First-principles data

rhombohedral SnTe<sub>2</sub> (space group R-3m) by DFT-LDA => N(E) within ~0.2 eV of E<sub>F</sub> 0.700 states/eV per atom, ⟨v<sub>F</sub>⟩ 4.931 10⁵ m/s
orthorhombic FeV<sub>2</sub> (space group Fmmm) by DFT (PBEsol) => total magnetic moment per atom 0.30 μB/atom
tetragonal CoLuPO (space group P4/nmm), +1.5% biaxial strain in the (001) plane by DFT-LDA => N(E) within ~0.2 eV of E<sub>F</sub> 0.408 states/eV per atom, spin polarization around the Fermi energy -9.74 %, largest atomic spin magnetic moment 0.397 Bohr magnetons
In2Ga2P3Sb (space group Cmm2) by M06-SX => theoretical electronic band gap 0.79 eV